First-principles data

[r2SCAN with HSE06 band edges] scheelite-type VYO4 in I41/a, tetragonal, O vacancy defect (Va_{O}), at the chemical potential limit most favorable to the defect: formation energy with Fermi level in mid gap = -0.19 eV